the gas-phase dissociative ionization e⁻ + Ir(C5Me5) → Ir + C5Me5⁺ + 2 e⁻ was studied in B2GP-PLYP-D3(BJ)//ωB97X-D3(BJ) (remark: not checked against measurements; includes a large, rough spin-orbit shift; a ground state's spin is unsure), where its thermochemical threshold Eth(0 K) equals 10.08 eV. Within r²SCAN-D4//ωB97X-D3(BJ), dissociative ionization of gaseous CrOF₃ into CrOF₂ + F⁺ + 2 e⁻ by electron impact (remark: not checked against measurements) is found to have a thermochemical threshold Eth(0 K) of 21.62 eV.